compound; case; theory; remark; infrared intensity (per cell, field normal to the surface) [km/mol]
Si(110) slab with H atoms on the remaining surface sites; band of the rock of SbH2 bonded to Si (one mode per cell) at the reacting site after the step SbH3(g) → SbH2* + H* (at two bonded surface atoms (bare Si and bare Si)), simulation cell of 1.3 nm²; PBEsol; "not checked against measurements; the product may have lower forms"; 0.8
amorphous SiO2 with 4.1 OH per nm²; "band of the Si-O stretch of OH bonded to Si (mixed with the motion of the slab's own bonds; bend of OH bonded to Si; the higher in wavenumber of 2 such; 2 modes per cell) at the reacting site before the step O-H* + O-SiMe2(NMe2)* → (O)2SiMe2* + HNMe2 (earlier: SiMe2(NMe2)2 binds at O-H and loses NMe2 as HNMe2), 1.5 nm² cell"; PBEsol; "not checked against measurements; one small patch, and a learned potential made the glass"; 120